First-principles data

PBE0-D3(BJ)//ωB97X-D3(BJ) run on gaseous PO(OMe)2, name: dimethoxooxophosphorus (remark: not checked against measurements) finished: ionisation energy (vertical) = 8.85 eV, adiabatic ionization energy = 7.41 eV, vertical EA = 1.04 eV, adiabatic EA = 2.12 eV, vertical photodetachment energy of the anion = 3.04 eV
ωB97M-V//ωB97X-D3(BJ) run on gaseous WBr, name: tungsten monobromide (remark: not checked against measurements; includes a large, rough spin-orbit shift) finished: ionisation energy (vertical) = 7.96 eV, adiabatic ionization energy = 7.81 eV, vertical EA = 1.68 eV
B2GP-PLYP-D3(BJ)//ωB97X-D3(BJ) run on gaseous Fe(CO)(NO)2, name: carbonyldinitrosyliron (remark: not checked against measurements) finished: ionisation energy (vertical) = 7.75 eV, adiabatic ionization energy = 7.56 eV, vertical EA = 0.70 eV, adiabatic EA = 1.24 eV, vertical photodetachment energy of the anion = 1.29 eV
PBE0-D3(BJ)//ωB97X-D3(BJ) run on gaseous NiF(dmap), name: (1-dimethylamino-2-propoxo)fluoronickel (remark: not checked against measurements) finished: ionisation energy (vertical) = 8.67 eV, adiabatic ionization energy = 8.25 eV, adiabatic EA = 0.68 eV, vertical photodetachment energy of the anion = 1.01 eV
B2GP-PLYP-D3(BJ)//ωB97X-D3(BJ) run on gaseous Te(SiMe3), name: (trimethylsilyl)tellurium (remark: not checked against measurements) finished: ionisation energy (vertical) = 8.10 eV, adiabatic ionization energy = 7.88 eV, vertical EA = 1.98 eV, adiabatic EA = 2.13 eV, vertical photodetachment energy of the anion = 2.30 eV
PBE0-D3(BJ)//ωB97X-D3(BJ) run on gaseous Mo(CO)5, name: pentacarbonylmolybdenum finished: ionisation energy (vertical) = 8.52 eV, adiabatic ionization energy = 8.30 eV
CCSD(T)//ωB97X-D3(BJ) run on gaseous ReO(OMe), name: methoxooxorhenium (remark: not checked against measurements) finished: ionisation energy (vertical) = 8.06 eV, adiabatic ionization energy = 8.02 eV, vertical EA = 1.45 eV, adiabatic EA = 1.72 eV, vertical photodetachment energy of the anion = 1.85 eV
B2GP-PLYP-D3(BJ)//ωB97X-D3(BJ) run on gaseous SnH, name: tin monohydride (remark: not checked against measurements) finished: ionisation energy (vertical) = 7.26 eV, adiabatic ionization energy = 7.26 eV, vertical EA = 1.07 eV, adiabatic EA = 1.08 eV, vertical photodetachment energy of the anion = 1.08 eV
ωB97M-V//ωB97X-D3(BJ) run on gaseous V(O)Me3, name: trimethyloxovanadium (remark: not checked against measurements) finished: ionisation energy (vertical) = 10.27 eV, adiabatic ionisation energy to the rearranged cation = 7.36 eV, vertical EA = 1.07 eV, adiabatic EA = 1.65 eV
r2SCAN-D4//ωB97X-D3(BJ) run on gaseous WBr5, name: tungsten pentabromide (remark: not checked against measurements) finished: ionisation energy (vertical) = 8.02 eV, adiabatic ionization energy = 8.01 eV, vertical EA = 2.97 eV, adiabatic EA = 3.24 eV, vertical photodetachment energy of the anion = 3.28 eV
B2GP-PLYP-D3(BJ)//ωB97X-D3(BJ) run on gaseous GaHFCl, name: chlorofluorohydridogallium finished: ionisation energy (vertical) = 12.03 eV
ωB97M-V//ωB97X-D3(BJ) run on gaseous WF2Cl, name: chlorodifluorotungsten (remark: not checked against measurements) finished: ionisation energy (vertical) = 8.82 eV, vertical EA = 1.29 eV, adiabatic EA = 1.35 eV, vertical photodetachment energy of the anion = 1.43 eV
CCSD(T)//ωB97X-D3(BJ) run on gaseous AlHEt2, name: diethylhydridoaluminium finished: ionisation energy (vertical) = 9.38 eV, adiabatic ionization energy = 8.60 eV
B2GP-PLYP-D3(BJ)//ωB97X-D3(BJ) run on gaseous Mo(NtBu)2(NMe2), name: bis(tert-butylimido)(dimethylamido)molybdenum (remark: not checked against measurements) finished: ionisation energy (vertical) = 6.47 eV, adiabatic ionization energy = 5.94 eV, vertical EA = 0.80 eV, adiabatic EA = 1.04 eV, vertical photodetachment energy of the anion = 1.09 eV
CCSD(T)//ωB97X-D3(BJ) run on gaseous SnF2, name: tin difluoride (remark: not checked against measurements) finished: ionisation energy (vertical) = 11.42 eV, adiabatic ionization energy = 11.16 eV, vertical EA = 0.93 eV, adiabatic EA = 1.05 eV, vertical photodetachment energy of the anion = 1.19 eV
B2GP-PLYP-D3(BJ)//ωB97X-D3(BJ) run on gaseous InMe2(CH2SiMe3), name: dimethyl(trimethylsilylmethyl)indium (remark: not checked against measurements) finished: ionisation energy (vertical) = 8.47 eV, adiabatic ionization energy = 7.64 eV, adiabatic EA = 0.38 eV, vertical photodetachment energy of the anion = 1.09 eV
r2SCAN-D4//ωB97X-D3(BJ) run on gaseous Ni(CO)3(PMe3), name: tricarbonyl(trimethylphosphine)nickel (remark: not checked against measurements; the double hybrid and the other functionals disagree) finished: ionisation energy (vertical) = 7.70 eV, adiabatic ionization energy = 7.46 eV
r2SCAN-D4//ωB97X-D3(BJ) run on gaseous NiO2, name: nickel dioxide (remark: not checked against measurements; a ground state's spin is unsure) finished: ionisation energy (vertical) = 10.96 eV, vertical EA = 3.35 eV, adiabatic EA = 3.50 eV
ωB97M-V//ωB97X-D3(BJ) run on gaseous GaCl2(NMe3), name: dichloro(trimethylamine)gallium (remark: not checked against measurements) finished: ionisation energy (vertical) = 7.59 eV, adiabatic ionization energy = 6.31 eV, vertical EA = 1.23 eV, adiabatic EA = 2.30 eV, vertical photodetachment energy of the anion = 3.24 eV
ωB97M-V//ωB97X-D3(BJ) run on gaseous C2H5Br, name: bromoethane finished: ionisation energy (vertical) = 10.18 eV, adiabatic ionization energy = 10.11 eV
PBE0-D3(BJ)//ωB97X-D3(BJ) run on gaseous CoMe2, name: dimethylcobalt (remark: not checked against measurements; not a one-electron transition, so may not be a spectrum's first strong band) finished: ionisation energy (vertical) = 8.50 eV
ωB97M-V//ωB97X-D3(BJ) run on gaseous W(CO)2, name: dicarbonyltungsten (remark: not checked against measurements) finished: ionisation energy (vertical) = 7.41 eV
ωB97M-V//ωB97X-D3(BJ) run on gaseous RhH(PF3)2, name: hydridobis(trifluorophosphine)rhodium (remark: not checked against measurements) finished: ionisation energy (vertical) = 8.84 eV, adiabatic ionization energy = 7.92 eV, vertical EA = 1.10 eV, adiabatic EA = 1.70 eV, vertical photodetachment energy of the anion = 2.38 eV
r2SCAN-D4//ωB97X-D3(BJ) run on gaseous SiMe2(OtBu), name: (tert-butoxo)dimethylsilicon (remark: not checked against measurements) finished: ionisation energy (vertical) = 7.01 eV, adiabatic ionization energy = 5.83 eV, vertical EA = 0.19 eV, adiabatic EA = 0.80 eV, vertical photodetachment energy of the anion = 1.36 eV
CCSD(T)//ωB97X-D3(BJ) run on gaseous OsMe4, name: tetramethylosmium (remark: not checked against measurements) finished: ionisation energy (vertical) = 7.32 eV, adiabatic ionization energy = 7.24 eV, adiabatic EA = 0.33 eV, vertical photodetachment energy of the anion = 1.37 eV
CCSD(T)//ωB97X-D3(BJ) run on gaseous CH2ClI, name: chloroiodomethane finished: ionisation energy (vertical) = 9.73 eV, adiabatic ionization energy = 9.73 eV
CCSD(T)//ωB97X-D3(BJ) run on gaseous WO(OMe), name: methoxooxotungsten (remark: not checked against measurements) finished: ionisation energy (vertical) = 8.46 eV, vertical EA = 1.35 eV
B2GP-PLYP-D3(BJ)//ωB97X-D3(BJ) run on gaseous SiCl2(NHtBu), name: (tert-butylamido)dichlorosilicon (remark: not checked against measurements) finished: ionisation energy (vertical) = 7.91 eV, adiabatic ionization energy = 6.58 eV, vertical EA = 1.09 eV, adiabatic EA = 2.15 eV, vertical photodetachment energy of the anion = 3.12 eV
ωB97M-V//ωB97X-D3(BJ) run on gaseous IrBr(CO), name: bromo(carbonyl)iridium (remark: not checked against measurements) finished: ionisation energy (vertical) = 9.35 eV, adiabatic ionization energy = 9.04 eV, vertical EA = 3.05 eV, adiabatic EA = 3.19 eV, vertical photodetachment energy of the anion = 3.33 eV
CCSD(T)//ωB97X-D3(BJ) run on gaseous SnH3Et, name: ethyltrihydridotin (remark: not checked against measurements) finished: ionisation energy (vertical) = 10.05 eV, adiabatic ionization potential (cation consists of loosely bound fragments) = 8.61 eV
ωB97M-V//ωB97X-D3(BJ) run on gaseous c-C3F6, name: hexafluorocyclopropane finished: ionisation energy (vertical) = 12.07 eV, adiabatic EA = 0.24 eV
r2SCAN-D4//ωB97X-D3(BJ) run on gaseous Ru(C4H6)(CO), name: (butadiene)(carbonyl)ruthenium (remark: not checked against measurements) finished: ionisation energy (vertical) = 7.59 eV, adiabatic ionization energy = 7.11 eV, vertical EA = 0.64 eV, adiabatic EA = 1.01 eV, vertical photodetachment energy of the anion = 1.20 eV